When the (10$\bar{1}$7) facet of rhombohedral MgO$_2$V (R$\bar{3}$m) is calculated with r2SCAN+U+rVV10 (remark: may be polar), the surface energy is 2.0 J/m².
When the (010) surface of LuWO4Cl (P-1) is calculated with r²SCAN (remark: perhaps lowered by a distortion), the surface energy is 0.5 J/m².
When the (013) surface of TaNiP (Pnma) (no spin) is calculated with r²SCAN, the surface energy is 2.0 J/m².
When the (11$\bar{2}$3) facet of rhombohedral CuMg$_2$Zn$_3$ (R$\bar{3}$m) is calculated with r²SCAN, the surface energy is 1.2 J/m².
When the (2 0 $\bar{1}$) facet of monoclinic O$_6$Th$_2$Ti (C2/c) is calculated with r²SCAN, the surface energy is 1.0 J/m².
When the (11$\bar{2}$0) facet of hexagonal BaGa$_4$O$_7$ (P6$_3$/m) is calculated with r²SCAN, the surface energy is 1.2 J/m².
When the (1 1 2) facet of orthorhombic BiO$_2$Y$_2$ (Cmce) is calculated with r²SCAN (remark: perhaps lowered by a distortion), the surface energy is 0.9 J/m².
When the (130) surface of La11Rh4In9 (Cmmm) is calculated with r²SCAN, the surface energy is 1.0 J/m².
When the (01$\bar{1}$5) facet of rhombohedral Zn$_2$P$_2$Se$_6$ (zinc phosphorus triselenide) (R$\bar{3}$) is calculated with r²SCAN, the surface energy is 0.1 J/m².
When the (10$\bar{1}$1) facet of hexagonal GaMg$_2$Pt (P6$_3$/mmc) is calculated with r²SCAN, the surface energy is 1.2 J/m².
When the (1 1 4) facet of orthorhombic TiW$_3$ (Immm) is calculated with r²SCAN, the surface energy is 3.4 J/m².
When the (0 1 0) facet of orthorhombic HfTl (Cmcm) is calculated with GGA-PBEsol, the surface energy is 0.8 J/m².
We ran r²SCAN on the (1 0 0) facet of orthorhombic AsNSr$_3$ (Pnma) and found that its surface energy is 0.7 J/m².
When the (1 0 1) facet of orthorhombic GaOSr$_3$ (Imma) is calculated with r²SCAN, the surface energy is 0.6 J/m².
We ran r²SCAN on the (11-21) surface of HoCuZn2O4 (P-3m1) and found that its surface energy is 1.1 J/m².
We ran r2SCAN+rVV10 on the (1 3 0) facet of tetragonal Be$_4$HgTe$_5$ (I$\bar{4}$) and found that its surface energy is 0.6 J/m².
When the (1 0 0) facet of cubic InO$_3$Ta (Fd$\bar{3}$m) is calculated with r²SCAN, the surface energy is 1.1 J/m².
We ran r²SCAN on the (113) surface of TiZnGa2 (P4/mmm) and found that its surface energy is 1.3 J/m².
When the (2 2 1) facet of tetragonal Ge$_2$Hf$_2$Ti (P4/mbm) is calculated with r²SCAN, the surface energy is 1.9 J/m².
We ran r²SCAN on the (0001) facet of rhombohedral KP$_3$Zn$_4$ (R$\bar{3}$m) and found that its surface energy is 0.5 J/m².
When the (1 0 1) facet of tetragonal Hf$_{16}$Mg$_{15}$N$_{32}$Pd (I$\bar{4}$m2) is calculated with r²SCAN, the surface energy is 1.6 J/m².
When the (010) surface of inverse spinel MgGa2O4 (Imma) is calculated with r²SCAN, the surface energy is 1.9 J/m².
We ran r²SCAN on the (2 0 $\bar{1}$) facet of monoclinic Ca$_3$(AsO$_4$)$_2$ (calcium orthoarsenate) (C2/c) and found that its surface energy is 0.7 J/m².
We ran r²SCAN on the (0 1 2) facet of orthorhombic In$_2$O$_5$Te (Pnma) (remark: perhaps lowered by a distortion) and found that its surface energy is 0.5 J/m².
When the (0 0 1) facet of monoclinic Cd$_2$F$_9$H$_6$N$_3$Zn$_4$ (P2$_1$) is calculated with r²SCAN, the surface energy is 0.3 J/m².
We ran r²SCAN on the (101) surface of Zn2PCl (I-42d) and found that its surface energy is 0.4 J/m².
When the (0 0 1) facet of tetragonal Al$_2$Mg$_3$Ni$_3$ (P4/mmm) (non-spin-polarized) is calculated with r²SCAN, the surface energy is 0.8 J/m².
We ran r²SCAN on the (1 1 0) facet of tetragonal CuGa$_2$Ir (P4/mmm) and found that its surface energy is 0.7 J/m².
We ran r²SCAN on the (1 1 1) facet of monoclinic C$_{18}$CuK$_4$N$_{18}$O$_{18}$Rb$_{13}$ (C2) and found that its surface energy is 0.2 J/m².
We ran r²SCAN on the (1 0 $\bar{1}$) facet of triclinic Bi$_3$GeHfO$_{36}$Ta$_{11}$ (P1) and found that its surface energy is 0.8 J/m².
We ran r²SCAN on the (2 1 1) facet of tetragonal Ba$_4$SiTe$_2$ (I$\bar{4}$2d) and found that its surface energy is 0.5 J/m².
When the (1 0 1) facet of tetragonal AgAu$_3$Cu$_4$ (I4/mmm) is calculated with r²SCAN, the surface energy is 1.1 J/m².